| crystal | symmetry | system | expt. | theory | remark | result |
|---|---|---|---|---|---|---|
| (11-20) trigonal Zn3SSeTe surface | P3m1, trigonal | slab thickness = 4.0 Å | - | PBE+D3(BJ) | - | ionization energy 5.62 eV |
| tetragonal Ti2ZrCN2 | I4mm, tetragonal | V_Ti× (next to 4 C and 2 N), simulation box of 30 atoms | - | r2SCAN | - | density of states within about 0.4 eV of the Fermi level 0.260 states/eV per atom |
| Li3SbS3 | R-3 | neutral S vacancy, 28-atom cell | - | HSE06@PBE | - | calculated widest gap near the Fermi level 1.530 eV; calculated gap between filled and empty levels 1.530 eV |
| (11-20) rhombohedral HfZrCO surface | R3m, rhombohedral | slab thickness = 4.9 Å | - | r2SCAN | - | density of states within about 0.2 eV of the Fermi level 0.538 states/eV per atom |
| orthorhombic In2SiGeO7 | Imma, orthorhombic | - | - | LDA | doubtful: it includes the strain energy of another functional's geometry | energy of mixing from In2Ge2O7 and In2Si2O7 in the Fd-3m structure -1.697 meV/atom |
| hexagonal MoVS4 | P-6m2, hexagonal | v_S× (next to 3 V), 24-atom supercell, elemental reference states | - | SevenNet-l3i5 (machine-learned potential) | doubtful: it includes the strain energy of another functional's geometry | defect formation energy 1.66 eV |
| MgAg2Cd | Fm-3m | (110) surface, 9.3 Å film | - | PBEsol | - | work function 4.28 eV |
| cubic ordered Al0.75Ga0.25Sb | P-43m, cubic | - | - | revPBE | - | volume 31.0 Å³/atom |
| (0 0 1) orthorhombic PtSi surface | - | slab thickness = 5.9 Å | - | PBEsol | - | surface energy 1.70 J/m2 |
| (11-20) rhombohedral MgPbO3 surface | R3c, rhombohedral | slab thickness = 8.1 Å | - | MACE-MPA-0+D3(BJ) (machine-learned potential) | - | surface energy 1.36 J/m2 |
| monoclinic AlTaO4 | P2/c, monoclinic | V_Ta×, simulation box of 24 atoms | - | PBE | - | net spin moment of the cell 5.002 μB; largest spin moment on one atom 0.712 μB |
| (1 0 0) monoclinic GaInAlN3 surface | C2/m, monoclinic | slab thickness = 7.5 Å | - | PET-OMAD-S (machine-learned potential) | - | surface energy 2.03 J/m2 |
| tetragonal Be3ZnO4 | I-42m, tetragonal | V_Zn×, +0.5% biaxial strain in the (001) plane, 32-atom supercell | - | BLYP+D3(BJ) | - | net spin moment of the cell 2 μB; largest spin moment on one atom 0.438 μB |
| tetragonal CdAl2S4 | I41/amd, tetragonal | In_Cd, 1/4 substitution | - | PBEsol | doubtful | net spin moment of the cell 0.438 μB; largest spin moment on one atom 0.104 μB |
| rhombohedral ordered ZnS0.6Se0.4 | R3m, rhombohedral | Ga_Zn (site 4 of 5), 6.67% Ga doping | - | r2SCAN | - | net spin moment of the cell 0.938 μB; largest spin moment on one atom 0.259 μB |
| (11-20) trigonal HfSiC2 surface | P3m1, trigonal | slab thickness = 6.7 Å | - | HSE06@PBE | - | calculated smallest direct gap 1.979 eV |
| (0001) rhombohedral Y2O3 surface | R-3c, rhombohedral | slab thickness = 7.6 Å | Y2O3 (cubic, Ia-3): mean surface energy 1.66 J/m² (surface enthalpy) | LDA | doubtful: it includes the strain energy of another functional's geometry | surface energy 1.61 J/m2 |
| Ta2O5 | Pmmn | (010) surface, 13.1 Å film | Ta2O5 (phase not stated): electron affinity 3.3 eV | PBEsol | - | electron affinity 4.65 eV |
| monoclinic Bi2InSbS6 | Cm, monoclinic | 2D form, N = 2 layers | - | vdW-DF-cx | - | calculated band gap 0.98 eV |
| TaAl3 | - | (100) film, about 8 Å thick, with Pd for the outermost Al | - | PBE | - | mean distance to the nearest neighbour 2.653 Å; height between the outermost atoms 5.740 Å; distance from a replaced site to the nearest atom of the rest of the film 2.611 Å |
| monoclinic ordered Cs0.75Rb0.25AsO2 | Pm, monoclinic | - | - | r2SCAN | - | energy of formation -1.66 eV/atom |
| tetragonal ordered ZnSe0.2Te0.8 | I-4, tetragonal | - | - | PBE | doubtful: it includes the strain energy of another functional's geometry | energy of formation -0.50 eV/atom |
| hexagonal TaSiC2 | P63mc, hexagonal | - | - | PBE | - | lattice constant a 3.225 Å; lattice constant c 11.07 Å |
| orthorhombic BiInSb2Te6 | Imm2, orthorhombic | - | - | PBE | - | density of states within about 0.4 eV of the Fermi level 0.457 states/eV per atom |
| trigonal ordered MoSe1.5Te0.5 | P3m1, trigonal | V_Mo× (next to 3 Se and 3 Te), 24-atom supercell, elemental reference states | - | LDA | doubtful: it includes the strain energy of another functional's geometry | defect formation energy 3.68 eV |
| ε-InSe | - | - | InSe (phase not stated): electron mass 0.143 m_e | rSCAN | - | mean electron mass 0.10 m_e |
| graphite (C) | P63/mmc | sheet, 4 layers | - | LDA | - | cleavage energy 0.14 J/m2 |
| rhombohedral ordered Cd0.5Zn0.5SnO3 | R3, rhombohedral | In_Sn (site 1 of 2), 1/8 substitution | - | LDA | - | calculated widest gap near the Fermi level 1.222 eV; calculated gap between filled and empty levels 0.000 eV |
| monoclinic ordered Ge0.25Si0.75O2 | C2, monoclinic | Sb_Si (site 1 of 2), 1/12 substitution | - | r2SCAN+D3(BJ) | - | net spin moment of the cell 1 μB; largest spin moment on one atom 0.203 μB |
| (0001) hexagonal Rb3As surface | - | slab thickness = 16.3 Å | - | PBE | - | surface energy 0.17 J/m2 |
| monoclinic ordered Na0.5Li0.5Si2N3 | Cm, monoclinic | - | - | PBEsol | - | mean electron mass 0.47 m_e |
| Sn2SiGe3N8 | Pm | - | - | PBEsol | - | shear modulus (Hill average) 57.26 GPa; Young's modulus (Hill average) 153.5 GPa; highest zone-centre vibration of the computed cell 930.1 cm⁻¹; energy of mixing from Si3Ge3N8 and Sn3Ge3N8 in the Pm structure 12.97 meV/atom |